Within r²SCAN+rVV10, wurtzite Al0.67Sc0.33N with Ga on 8.33% of the cation sites ((0001) film at 0% biaxial strain, one quasi-random Al28Sc16Ga4N48 cell) is found to have an average Z*_Born(N) for directions perpendicular to c of -2.76 e and a mean c-axis Born effective charge of N of -2.93 e. MoO2Cl2 adsorbed on a full inhibitor layer of butylphosphonic acid (bound by BuPO3H2 + OH* → PC4H10O3* + H2O; 3.4 per nm²), less one molecule per cell, on amorphous SiO2 with 4.1 OH per nm² (1.45 nm² cell, gas at 10 Pa) was studied in transition-state theory on HSE06-D3(BJ)//r²SCAN+rVV10 (remark: not checked against measurements; one patch of a glass that a learned potential made; the slab has a lower form; with estimated vibrations), where its log10 of the fractional coverage of physisorbed or chemisorbed intact molecules in equilibrium with the gas at 400 °C, not counting reactions equals -3.6. Within r²SCAN+rVV10, a C atom (in C2H3O; bonded to 3 H and C) of reacted acetic acid (split into C2H3O (on Al and Ni) and OH (on Al and Ni)) on bare NiAl(110) (coverage 1.08 per nm²) (remark: other products may be lower) is found to have a d_min(C–H) of 1.09 angstrom, a max. C-H bond distance of 1.10 angstrom, a C-C bond distance of 1.50 angstrom and a height h above the top non-H atom of the adsorbate-free slab of 2.9 angstrom. Within HISS, a near-interface Si vacancy in Si4O5N2/Si(001) (site coordinated to 4 Si in the Si layer, 1.8 Å from interface 2, Fermi level at the top of the Si valence band, with respect to elemental Si) (remark: one site in one model; includes a wider rearrangement of the stack; not checked against measurements) is found to have a formation energy of the defect with charge q = 0 of 3.68 eV. Within B3LYP-D4/C-PCM with no outer waters, the Si(C2H3O2)2(OH)4²⁻ ion in water solution (octahedral, singlet, ligand bound by 2 carboxyl O; ligand, in any protonation state: acetate) is found to have a shortest Si–ligand bond distance among the carboxyl O donors of 1.996 angstrom, a longest Si–O(carboxyl) bond length of 2.008 angstrom, a min. bond length (Si-OH) of 1.721 angstrom and a longest Si–O(hydroxide) bond length of 1.749 angstrom. the CH3C adlayer on the Si-terminated TaSi2(10-12) surface (supercell area of 1.53 nm²) was studied in RPBE//rev-vdW-DF2 (remark: not checked against measurements; the surface itself rearranges), where its E_f per adsorbate at 7.9 nm⁻² (average, referenced to CH4(g) and H2(g)) equals 2.77 eV, its E_f per adsorbate at 8.5 nm⁻² (average, referenced to CH4(g) and H2(g)) equals 2.87 eV, its E_f per adsorbate at 9.8 nm⁻² (average, referenced to CH4(g) and H2(g)) equals 3.13 eV and its E_f per adsorbate at 10.5 nm⁻² (average, referenced to CH4(g) and H2(g)) equals 3.29 eV. Within PBEsol (partly with r²SCAN force constants) + T-matrix and Boltzmann transport, Al-site Si in corundum (Al2O3) (charge +1, defect conc. 1E20 cm-3, w/o free-carrier scattering) (remark: the same calculation in r2SCAN missed its lab check on dopants that give free carriers) is found to have an average inverse relaxation time for phonon-defect scattering at 2 THz (mass term only) of 0.00014 ns⁻¹, an average inverse relaxation time for phonon-defect scattering at 3 THz (mass term only) of 0.00075 ns⁻¹, an average inverse relaxation time for phonon-defect scattering at 4 THz (mass term only) of 0.0027 ns⁻¹, an average inverse relaxation time for phonon-defect scattering at 6 THz (mass term only) of 0.024 ns⁻¹, an average inverse relaxation time for phonon-defect scattering at 8 THz (mass term only) of 0.14 ns⁻¹ and an average inverse relaxation time for phonon-defect scattering at 12 THz (mass term only) of 0.22 ns⁻¹. Within HSE06 (relaxed in HSE06), a substitutional nitrogen impurity (N_O) in amorphous In-Ga-Zn-O of composition In:Ga:Zn = 10:1:1 (at an O site with original In–O bond lengths of 2.01, 2.12 and 2.14 Å) (remark: a learned potential made the glass; not checked against measurements, and a related check on crystals missed; one site in one model) is found to have an incorporation energy of ½N2 into the O vacancy (initial charge 0, final charge -1, Fermi energy at the CBM, negative if exothermic) of 1.77 eV and an incorporation energy of ½N2 into the O vacancy (initial charge +2, final charge -1, Fermi energy at the CBM, negative if exothermic) of 1.41 eV. GaN(10-10) + 2.0 F/nm² (adsorbed on the bare surface) (0.99 nm² supercell) was studied in HSE06//r²SCAN+rVV10, where its E_vac(modified) − E_vac(unmodified), each relative to the potential deep in the slab equals 1.25 eV. Hf-site Ir in monoclinic HfO2 (charge -3, atom: O with 2 Hf at 1.98 to 2.10 Å and 1 Ir at 2.01 Å, 2.0 Å from the defect) was studied in r²SCAN ΔSCF (remark: such values missed their lab check), where its O 1s XPS chemical shift vs. the equivalent site in the defect-free crystal equals -0.68 eV, its O 1s core-level shift with respect to the site-averaged pristine bulk value equals -0.93 eV, its initial-state term of ΔEB(O 1s) (defective minus perfect crystal, same site) equals -0.48 eV and its final-state relaxation contribution to the O 1s BE shift from the perfect-lattice value at the same site equals -0.20 eV. Within PBE0-D3(BJ)//ωB97X-D3(BJ), the WO + Br channel of gas-phase WOBr dissociation (remark: not checked against measurements; a ground state's spin is unsure) is found to have a BDE at 0 K of 4.10 eV. Within DFT-r2SCAN, Ta in an interstitial position in AlAs is found to have a nearest-neighbor Ta-Al distance (charge state +2) of 2.65 angstrom, a nearest-neighbor Ta-Al distance (charge state +1) of 2.55 angstrom and a nearest-neighbor Ta-Al distance (charge state 0) of 2.53 angstrom. the gas-phase electron-impact dissociative ionization SrF + e⁻ → F⁺ + Sr + 2e⁻ was studied in PBE0-D3(BJ)//ωB97X-D3(BJ) (remark: not checked against measurements), where its reaction threshold energy from thermochemistry at 0 K equals 22.96 eV. Within DFT-r2SCAN, Ge (Fd-3m) with N on 3.12% of the Ge sites (1.4×10²¹ cm⁻³) (periodic array of neutral dopants, at the undoped r2SCAN lattice) (remark: not checked against measurements) is found to have a theoretical ΔEg from dopant-induced strain only of 0.097 eV. Within r²SCAN+rVV10//rev-vdW-DF2, (CH3)3CNH2 adsorbed on W(110) (remark: the same calculation in rev-vdW-DF2 missed its lab check) is found to have a surface binding energy of the adsorbate, Eb (negative if bound) of -1.60 eV and a formation energy relative to CH4(g), NH3(g) and H2(g) of 1.33 eV. Within DFT-r2SCAN, an O atom (bonded to 2 Ga and 1 Zn; 3.66 Å from the defect) at interstitial H (charge +1; as a hydroxyl; nearest metals Zn at 2.5 Å, In at 2.6 Å, In at 2.6 Å, In at 2.7 Å and Ga at 2.9 Å) in low-density non-crystalline InGaZnO4 (mass density 5.53 g/cm³) (remark: such values missed their lab check; a learned potential made the glass) is found to have a ¹⁷O NMR quadrupolar coupling parameter C_Q of 5.67 MHz and an asymmetry ηQ of the quadrupole coupling tensor of 0.14.